With r2SCAN, we obtain for In7N6As (P1) a unit-cell parameter a of 3.611 angstrom, a unit-cell parameter b of 8.124 angstrom and a lattice constant c of 8.948 angstrom.

Calculations on Ni-site Cu (CuNi) in Li2NiO6I (R3) (substitution level 1/4) with r2SCAN yield a unit-cell parameter a of 5.000 angstrom, a lattice constant c of 13.17 angstrom, a mean dopant-site bond length (CN = 6) of 1.988 angstrom and an atomic volume change ΔΩ/Ω0 of 0.348 %.

With r2SCAN, we obtain for Pt substituting for Ni in Nb4NiInC2 (P-6m2) (1 in 4) a unit-cell parameter a of 3.144 angstrom, a lattice constant c of 13.75 angstrom, a mean dopant-site bond length (CN = 6) of 2.728 angstrom and an atomic volume change ΔΩ/Ω0 of 1.013 %.

With PBEsol, we obtain for Li substituting for Co in MnCo2Ge (Fm-3m) (1 in 16) a unit-cell parameter a of 5.653 angstrom, a mean dopant-site bond length (CN = 8) of 2.444 angstrom and an atomic volume change ΔΩ/Ω0 of 0.011 %.

Calculations on Nb-site Ta (TaNb) (next to 12 Co and 4 Nb) in TiNb3Co8 (P3m1) (substitution level 1/9) with r2SCAN (remark: doubtful) yield a unit-cell parameter a of 4.784 angstrom, a lattice constant c of 7.780 angstrom, a mean dopant-site bond length (CN = 16) of 2.833 angstrom and an atomic volume change ΔΩ/Ω0 of -0.091 %.

With r2SCAN, we obtain for ZrTi7N8 (Cmmm) a unit-cell parameter a of 6.059 angstrom, a unit-cell parameter b of 8.567 angstrom and a lattice constant c of 6.063 angstrom.

Calculations on Cu3CdSn2O6 (P4mm) with r2SCAN+rVV10 yield a unit-cell parameter a of 3.894 angstrom, a lattice constant c of 10.04 angstrom, a ρ_calc of 6.941 g/cc, a mean NN distance of 2.053 angstrom and a mean interatomic distance between cadmium and its 8 nearest neighbouring atoms of 2.539 angstrom.

Calculations on Ti-site Au (AuTi) in TiPt8 (I4/mmm) (x_Au = 12.5%) with r2SCAN yield a unit-cell parameter a of 8.354 angstrom, a lattice constant c of 3.921 angstrom, a mean dopant-site bond length (CN = 12) of 2.795 angstrom and an atomic volume change ΔΩ/Ω0 of 0.325 %.

With r2SCAN, we obtain for HfTiGe (P4/nmm) a unit-cell parameter a of 3.797 angstrom and a lattice constant c of 7.347 angstrom.

With PBEsol, we obtain for InAlSe2 (Cc) a unit-cell parameter a of 9.690 angstrom, a unit-cell parameter b of 8.684 angstrom and a lattice constant c of 6.434 angstrom.

Measurements on Hf2Si (I4/mcm) find a = 6.48, c = 5.21 Å (tetragonal). With r2SCAN, we obtain for dihafnium silicide (I4/mcm) a unit-cell parameter a of 6.559 angstrom and a lattice constant c of 5.169 angstrom.

With r2SCAN, we obtain for In-site As (AsIn) in hexagonal indium(III) nitride (substitution level 1/24) a unit-cell parameter a of 3.538 angstrom, a lattice constant c of 5.723 angstrom, a mean dopant-site bond length (CN = 4) of 1.862 angstrom and an atomic volume change ΔΩ/Ω0 of -0.481 %.

Calculations on Ta-site Ir (IrTa) (6-fold site) in Ta3B2 (P4/mbm) (substitution level 1/18) with r2SCAN yield a unit-cell parameter a of 6.169 angstrom, a lattice constant c of 3.279 angstrom, a mean dopant-site bond length (CN = 6) of 2.471 angstrom and an atomic volume change ΔΩ/Ω0 of -0.709 %.

With r2SCAN, we obtain for Cu-site Au (AuCu) in chalcopyrite copper gallium selenide (I-42d) (substitution level 1/10) a unit-cell parameter a of 5.634 angstrom, a lattice constant c of 11.13 angstrom, a mean dopant-site bond length (CN = 4) of 2.575 angstrom and an atomic volume change ΔΩ/Ω0 of 1.213 %.

Calculations on TaNbO5 (C2) with r2SCAN yield a unit-cell parameter a of 12.81 angstrom, a unit-cell parameter b of 4.878 angstrom and a lattice constant c of 5.551 angstrom.

With r2SCAN, we obtain for MgCu2SnTe4 (P-42m) a unit-cell parameter a of 6.220 angstrom and a lattice constant c of 6.196 angstrom.

Calculations on Al-site Si (SiAl) in LaNiAl (P2_1/c) (substitution level 1/8) with r2SCAN yield a unit-cell parameter a of 5.985 angstrom, a unit-cell parameter b of 6.429 angstrom, a lattice constant c of 8.016 angstrom, a mean dopant-site bond length (CN = 3) of 2.292 angstrom and an atomic volume change ΔΩ/Ω0 of -0.898 %.

Calculations on Pt-site In (InPt) (next to 6 Te) in mitrofanovite Pt3Te4 (substitution level 1/12) with r2SCAN yield a unit-cell parameter a of 4.032 angstrom, a lattice constant c of 37.25 angstrom, a mean dopant-site bond length (CN = 6) of 2.898 angstrom and an atomic volume change ΔΩ/Ω0 of 1.998 %.

Calculations on O substituting for F (site 1 of 3) in CuSiF6 (P-1) (16.7% O) with HSE06 yield a unit-cell parameter a of 4.870 angstrom, a unit-cell parameter b of 5.048 angstrom, a lattice constant c of 5.057 angstrom, a mean dopant-site bond length (CN = 2) of 1.821 angstrom and an atomic volume change ΔΩ/Ω0 of 0.699 %.

With PBEsol, we obtain for Ni-site Cu (CuNi) (next to 4 Fe, 4 Ni and 4 Pt) in Fe3CoPtNi3 (P4mm) (substitution level 1/12) a unit-cell parameter a of 3.547 angstrom, a lattice constant c of 7.265 angstrom, a mean dopant-site bond length (CN = 12) of 2.565 angstrom and an atomic volume change ΔΩ/Ω0 of 0.329 %.

With HSE06, we obtain for F-site O (OF) (next to 2 Co) in Ag2CoAlF7 (Imma) (substitution level 1/28) a unit-cell parameter a of 7.202 angstrom, a unit-cell parameter b of 10.27 angstrom, a lattice constant c of 7.720 angstrom, a mean dopant-site bond length (CN = 2) of 1.836 angstrom and an atomic volume change ΔΩ/Ω0 of -0.460 %.

Calculations on C-site B (BC) in Zr2AuC (P6_3/mmc) (substitution level 1/8) with r2SCAN yield a unit-cell parameter a of 3.366 angstrom, a lattice constant c of 13.95 angstrom, a mean dopant-site bond length (CN = 6) of 2.370 angstrom and an atomic volume change ΔΩ/Ω0 of 0.636 %.

Calculations on Pt-site Fe (Fe_Pt) (site 3 of 3) in NbV4Pt5 (P4/mmm) (x_Fe = 10%) with r2SCAN yield a unit-cell parameter a of 2.706 angstrom, a lattice constant c of 19.40 angstrom, a mean dopant-site bond length (CN = 12) of 2.645 angstrom and an atomic volume change ΔΩ/Ω0 of -1.574 %.

With PBEsol, we obtain for Ir-site Ni (NiIr) (site 1 of 2) in Ir2Co3 (P-6m2) (x_Ni = 25%) a unit-cell parameter a of 2.601 angstrom, a lattice constant c of 20.14 angstrom, a mean dopant-site bond length (CN = 12) of 2.522 angstrom and an atomic volume change ΔΩ/Ω0 of -2.843 %.